Computed values

Compound	Symmetry	Theory	Result
Co2GeO4	Fd-3m	r²SCAN+U shifted to the HSE06 gap	static index of refraction (electronic only) 1.99; optical permittivity ε_opt 3.96; refractive index at a wavelength of 589 nm 2.03; V-number 30; direct optical absorption onset E_onset at 1 μm⁻¹ 4.09 eV; calculated absorption edge offset above Eg 0.79 eV
LiPb2BiO4	Pmmn	r²SCAN+rVV10 shifted to the HSE06 gap	static index of refraction (electronic only) 2.22; optical permittivity ε_opt 4.91; refractive index at a wavelength of 589 nm 2.34; birefringence Δn at long wavelengths 0.055; birefringence (λ = 589 nm) 0.050; direct optical absorption onset E_onset at 1 μm⁻¹ 2.96 eV
monoclinic BaAl2TeO6	C2/c	r²SCAN shifted to the HSE06 gap	static index of refraction (electronic only) 1.81; optical permittivity ε_opt 3.26; refractive index at a wavelength of 589 nm 1.84; birefringence Δn at long wavelengths 0.097; birefringence (λ = 589 nm) 0.105; V-number 36
monoclinic ScP2O7	P21	r²SCAN shifted to the HSE06 gap	static index of refraction (electronic only) 2.98; optical permittivity ε_opt 8.86; refractive index at a wavelength of 589 nm 1.29; birefringence Δn at long wavelengths 1.409; birefringence (λ = 589 nm) 0.218; direct optical absorption onset E_onset at 1 μm⁻¹ 0.54 eV
CuCo2F9	C2	r²SCAN+U shifted to the HSE06 gap	static index of refraction (electronic only) 1.78; optical permittivity ε_opt 3.16; refractive index at a wavelength of 589 nm 1.88; birefringence Δn at long wavelengths 0.032; birefringence (λ = 589 nm) 0.035; V-number 9.0
monoclinic Sr6Bi3As	P21/c	r²SCAN shifted to the HSE06 gap with spin–orbit coupling	static index of refraction (electronic only) 3.12; optical permittivity ε_opt 9.70; refractive index at a wavelength of 589 nm 3.41; birefringence Δn at long wavelengths 0.096; birefringence (λ = 589 nm) 0.351; direct optical absorption onset E_onset at 1 μm⁻¹ 0.57 eV
monoclinic AgW3O9F	Cc	r²SCAN shifted to the HSE06 gap	static index of refraction (electronic only) 2.28; optical permittivity ε_opt 5.18; refractive index at a wavelength of 589 nm 2.42; birefringence Δn at long wavelengths 0.136; birefringence (λ = 589 nm) 0.202; V-number 8.9
rhombohedral NaCePo2	R-3m	r²SCAN+rVV10 shifted to the HSE06 gap	static index of refraction (electronic only) 2.60; optical permittivity ε_opt 6.79; refractive index at a wavelength of 589 nm 2.87; birefringence Δn at long wavelengths 0.147; birefringence (λ = 589 nm) 0.221; direct optical absorption onset E_onset at 1 μm⁻¹ 2.66 eV